DFT results

LaAlTaNbO8 (space group P2) by LDA (remark: doubtful: it includes the strain energy of another functional's geometry) => energy of mixing from LaAlTa2O8 and LaAlNb2O8 in the P2 structure -1.688 meV/atom
AgBS2 (space group P21), (100) surface, 13.0 Å film by LDA (remark: doubtful: it includes the strain energy of another functional's geometry) => surface energy 0.24 J/m2
WSi(110) (space group P4/nmm, no. 129), 11.2 Å slab by mBEEF (remark: doubtful: it includes the strain energy of another functional's geometry) => surface energy 2.51 J/m2
BaCa3Pd8 (space group P3m1, no. 156), neutral N at an interstitial site, 36-atom simulation cell by PBEsol => density of states within about 0.4 eV of the Fermi level 0.448 states/eV per atom